Calculated properties

Q: What does PBEsol on HSE06 geometries give for Ag_Ga in wurtzite GaN (P63mc) (charge +1, spin 3/2, about C3v symmetry, nucleus: Ga with 4 N at 1.93 to 1.96 Å, 3.24 Å from the atom with the most spin, mean of 3 alike) (remark: the isotropic part lacks core polarization)?
A: The A_iso(⁶⁹Ga) is -16.6 MHz and the Ga-69 dipolar hyperfine constant A_dip (A∥ = A_iso + 2A_dip) is 0.97 MHz.

Q: What does harmonic transition-state theory on optB88-vdW//rev-vdW-DF2 give for the reaction Al(CH3)2Cl* → Al(CH3)2* + Cl* on Al/Sc-terminated Al3Sc(111) precovered with 5.2 I per nm² (1.16 nm² cell) (remark: the same calculation in rev-vdW-DF2 missed its lab check on clean surfaces' barriers; the layer rearranges into a higher form than its reference, and a lower one may exist; the saddle has no imaginary mode on a rigid slab; may be too fast, as any rise to the separated fragments isn't counted)?
A: The log10 k_fwd (s⁻¹) at 200 °C is 8.0, the log10 k_fwd (s⁻¹) at 300 °C is 8.8 and the log10 k_fwd (s⁻¹) at 400 °C is 9.3.

Q: What does DFT (r2SCAN) give for t-ZrO2 (P42/nmc) doped with N and Cl at 1.56% and 1.56% of the anion positions, respectively (stress-free, Zr32O62NCl cell) (remark: not checked against measurements)?
A: The shortest pseudocubic lattice parameter is 5.124 Å, the middle pseudocubic lattice parameter is 5.130 Å and the longest edge of the pseudocubic cell is 5.272 Å.

Task: estimate the hybrid DFT (HSE06) result for a regular C-C bond with added NH near the interface of SiO2 on the polar faces of 4H-SiC (model 4) (1.1 Å into the 4H-SiC from interface 1, the Si face, (0001), of 4H-SiC against SiO2) (remark: one site in one model; the defect moves or rebonds away from this site).
Answer: spin-only total magnetic moment of the supercell, charge state +2 0.00 μB

Q: What does transition-state theory on r2SCAN+rVV10 give for an individual In atom on an uncovered MgO(100) substrate (remark: this method missed its lab check on barriers; the search for paths was incomplete; only a scale, as the barrier is under 3 kT)?
A: The hopping rate per path in the easiest direction at 25 °C is 1.6e+11 s⁻¹, the hopping rate per path in the easiest direction at 100 °C is 2.2e+11 s⁻¹, the hopping rate per path in the easiest direction at 250 °C is 3.1e+11 s⁻¹ and the hopping rate per path in the easiest direction at 400 °C is 3.9e+11 s⁻¹.

Q: What does LAK on r2SCAN geometries give for an In atom (bonded to 6 O at 2.01 to 2.60 Å) in amorphous In2O3 (defect-free, quenched sample 5) (remark: such values missed their lab check, which had only other elements; a learned potential made the glass)?
A: The indium-115 quadrupolar coupling C_Q is -388 MHz.

Q: What does r2SCAN+rVV10//rev-vdW-DF2 give for Al(acac)(CH3)2 adsorbed on Al/Cu-terminated η2-CuAl(001) (axes b < c < a) (acac: acetylacetonate) (remark: the same calculation in rev-vdW-DF2 missed its lab check)?
A: The E_ads (negative if bound) is -2.38 eV and the ΔE_f [Al(s), CH4(g), H2O(g), H2(g) reference] is 2.99 eV.

Task: estimate the transition-state theory on r2SCAN+rVV10 result for the reaction O-Zr(NMe2)3* + H2S → O-Zr(NMe2)2(SH)* + HNMe2 (co-reactant's ligand exchange; following O-H* + Zr(NMe2)4 → O-Zr(NMe2)3* + HNMe2; the grafted Zr is bonded to one O and one OH of the surface) on (101) face of α-cristobalite (SiO2) bearing 4.9 single silanols (≡Si–OH) per square nanometre (1.63 nm² cell) (remark: this method missed its lab check on barriers; the products lie above the transition state; the starting surface has a lower form).
Answer: decadic logarithm of the unimolecular rate constant (s⁻¹) for reaction of the adsorbed complex at 400 °C 10.9

Task: estimate the RPBE on r2SCAN geometries result for niobium diffusing by the vacancy mechanism in tungsten carbide W2C (P-31m) (on W's site, paired with a vacancy of W, rich limits set by the pure elements or spontaneous vacancies, ignoring other compounds) (remark: the same calculation in r2SCAN missed its lab check; diffusion in real samples may be far faster).
Answer: activation energy of diffusion with equilibrium vacancies, W-rich 4.37 eV and activation energy of diffusion with equilibrium vacancies, C-rich 4.32 eV

Q: What does harmonic transition-state theory on r2SCAN+rVV10//rev-vdW-DF2 give for CH3CNCH(CH2)CH2(ads) → CH2CH(CH2)N(ads) + CH3C(ads) on NiAl(100) with Al termination (remark: the same calculation in rev-vdW-DF2 missed its lab check on barriers)?
A: The log10 k_fwd (s⁻¹) at 200 °C is 6.0, the log10 k_fwd (s⁻¹) at 300 °C is 7.2, the log10 k_fwd (s⁻¹) at 400 °C is 7.9 and the 300 °C reverse rate constant per site at unit coverages, log10(k/s⁻¹) is 0.2.

Task: estimate the RPBE//r2SCAN+rVV10 result for the etch step *Ta + *OH + HF(g) + H2O(g) → *Ta-F + H2O(g) + H2O(g) (HF turning OH into H2O, with H2O as the proton's relay) on amorphous Ta2O5 with a surface OH density of 4.7 nm⁻² (at a site with one Ta that starts bonded to O at 1.88, O at 1.89, O at 1.90, O at 1.91 and O at 2.05 Å, 1.27 nm² cell) (remark: not checked against measurements; one patch of a glass that a learned potential made; the saddle may be that of another motion; the surface is metastable, as it has a lower form).
Answer: activation energy E_a with respect to the adsorbed reactant state 0.47 eV, barrier height relative to the separated reactants -0.38 eV and energy barrier for the back reaction from the adsorbed product complex 0.82 eV

Task: estimate the harmonic transition-state theory on rev-vdW-DF2 result for decomposition of adsorbed SiH(CH3)3 to adsorbed SiH(CH3)2 and adsorbed CH3 on Mo(110) with 8.0 preadsorbed Cl atoms per nm² (1.12 nm² cell) (remark: this method missed its lab check on clean surfaces' barriers; the barrier may be too high, as the path starts above the reactants' lowest state; the layer rearranges into a higher form than its reference, and a lower one may exist; may be too fast, as any rise to the separated fragments isn't counted).
Answer: log10 k_fwd (s⁻¹) at 200 °C -14.6, log10 k_fwd (s⁻¹) at 300 °C -10.3, log10 k_fwd (s⁻¹) at 400 °C -7.2 and log10 of the unblocked reaction probability per gas-surface encounter at 300 °C (no blocking by the layer) -23.3